## Si36F8O68 model of FSG (SiOF) containing 7 atom % F, reaction Si-O + HCl → Si-Cl + H-O of one molecule with one Si-O bond, at one 1.62 Å bond picked for a low product, with the attacked Si bonded to 1 F and 3 O, and the leaving O to 2 Si at an angle of 135° to the bond, before the molecule comes
r2SCAN+rVV10 results
remark: the glass is a bond-switching model
Bader charge of the attacked Si: 3.28 e
Bader charge of the leaving O: -1.63 e

## glassy Na2Si2O5, reaction Si-O + H2O → Si-OH + H-O of one molecule with one Si-O bond, at one 1.67 Å bond picked for a low product, with the attacked Si bonded to 4 O, and the leaving O to 2 Si and 1 Na at angles of 92° and 150° to the bond, with the molecule beside it, before it reacts
r2SCAN+rVV10 results
remark: a learned potential made the glass; other bonds change too
Bader charge of the attacked Si: 3.20 e
Bader charge of the leaving O: -1.66 e
Bader charge of the molecule's O: -1.34 e
Bader charge of the transferred H: 0.63 e

## amorphous SiCN:H with a hydrogen content of 39 at.% (simulation cell Si36N22C28H54), reaction Si-N + H2S → Si-SH + H-N of one molecule with one Si-N bond, at one 1.75 Å bond picked as typical, with the attacked Si bonded to 1 N and 3 C, and the leaving N to 3 Si at angles of 119° and 143° to the bond, before the molecule comes
r2SCAN+rVV10 results
remark: the glass is a bond-switching model
Bader charge of the attacked Si: 2.80 e
Bader charge of the leaving N: -2.32 e

## amorphous SiO2 with one OH group to six Si (modelled as Si36O75H6), reaction Si-O + H2O → Si-OH + H-O of one molecule with one Si-O bond, at one 1.64 Å bond picked for a low transition state, with the attacked Si bonded to 4 O, and the leaving O to 2 Si at an angle of 120° to the bond, at the transition state
r2SCAN+rVV10 results
remark: the glass is a bond-switching model
Bader charge of the attacked Si: 3.27 e
Bader charge of the leaving O: -1.56 e
Bader charge of the molecule's O: -1.44 e
Bader charge of the transferred H: 0.68 e

## amorphous Si2N2O, reaction Si-O + H2O → Si-OH + H-O of one molecule with one Si-O bond, at one 1.64 Å bond picked as typical, with the attacked Si bonded to 1 O and 3 N, and the leaving O to 2 Si at an angle of 114° to the bond, at the transition state
r2SCAN+rVV10 results
remark: a learned potential made the glass; the attacked bond doesn't fully break
Bader charge of the attacked Si: 3.14 e
Bader charge of the leaving O: -1.55 e
Bader charge of the molecule's O: -1.43 e
Bader charge of the transferred H: 0.67 e

## amorphous organosilica (SiCOH) with a quarter of its siloxane linkages replaced by Si-CH2-Si (represented by Si32C16O48H32), reaction Si-O + HCl → Si-Cl + H-O of one molecule with one Si-O bond, encounter complex before reaction at one bond chosen for a low-lying saddle point, originally 1.63 Å long, with target Si attached to 3 O and 1 C and departing O to 2 Si at 130° relative to the bond
r2SCAN+rVV10 results
remark: the glass is a bond-switching model
Bader charge of the attacked Si: 3.15 e
Bader charge of the leaving O: -1.63 e
Bader charge of the molecule's Cl: -0.40 e
Bader charge of the transferred H: 0.38 e

## amorphous SiOCN network in which 11% of the atoms are hydrogen (simulation cell Si40O40N18C10H14), reaction Si-O + HF → Si-F + H-O of one molecule with one Si-O bond, at one 1.64 Å bond picked for a low product, with the attacked Si bonded to 3 O and 1 C, and the leaving O to 2 Si at an angle of 144° to the bond, before the molecule comes
r2SCAN+rVV10 results
remark: the glass is a bond-switching model
Bader charge of the attacked Si: 3.09 e
Bader charge of the leaving O: -1.63 e

## porous organosilicate glass (SiCOH) with a CH3:Si ratio of 2:3 (Si27C18O45H54 model), reaction Si-CH3 + NH3 → Si-NH2 + CH4 of one molecule with one Si-CH3 bond, at the saddle point for cleavage of one 1.84 Å bond selected for a low-lying TS, attacked Si coordinated to 3 O and 1 C, departing C to 3 H and 1 Si at 109°, 112° and 112° relative to that bond
r2SCAN+rVV10 results
remark: the glass is a bond-switching model
Bader charge of the attacked Si: 3.18 e
Bader charge of the leaving C: -0.48 e
Bader charge of the molecule's N: -1.52 e
Bader charge of the transferred H: 0.47 e

## methyl-terminated OSG (SiCOH) with Me/Si = 1.0 (Si22C22O33H66 cell), reaction Si-O + HF → Si-F + H-O of one molecule with one Si-O bond, at one 1.62 Å bond picked as typical, with the attacked Si bonded to 3 O and 1 C, and the leaving O to 2 Si at an angle of 150° to the bond, before the molecule comes
r2SCAN+rVV10 results
remark: the glass is a bond-switching model
Bader charge of the attacked Si: 3.16 e
Bader charge of the leaving O: -1.65 e

## amorphous SiOC (9 at.% C, no H, modeled as Si42C10O64), reaction Si-O + HF → Si-F + H-O of one molecule with one Si-O bond, at one 1.68 Å bond picked for a low product, with the attacked Si bonded to 3 O and 1 C, and the leaving O to 2 Si at an angle of 125° to the bond, with the molecule beside it, before it reacts
r2SCAN+rVV10 results
remark: the glass is a bond-switching model
Bader charge of the attacked Si: 3.13 e
Bader charge of the leaving O: -1.61 e
Bader charge of the molecule's F: -0.78 e
Bader charge of the transferred H: 0.74 e

## glassy SiO2, reaction Si-O + CH3OH → Si-OCH3 + H-O of one molecule with one Si-O bond, prior to gas exposure, at one typical 1.62 Å bond between the Si to be attacked (bound to 4 O) and the leaving O (bound to 2 Si, bond angle 142°)
r2SCAN+rVV10 results
remark: a learned potential made the glass
Bader charge of the attacked Si: 3.25 e
Bader charge of the leaving O: -1.64 e

## silicon-rich hydrogenated amorphous silicon nitride (SiN:H) with 13% H (modelled as Si52N56H16), reaction Si-N + H2 → Si-H + H-N of one molecule with one Si-N bond, at one 1.79 Å bond picked for a low product, with the attacked Si bonded to 3 N and 1 Si, and the leaving N to 3 Si at angles of 111° and 128° to the bond, before the molecule comes
r2SCAN+rVV10 results
remark: the glass is a bond-switching model
Bader charge of the attacked Si: 1.93 e
Bader charge of the leaving N: -2.28 e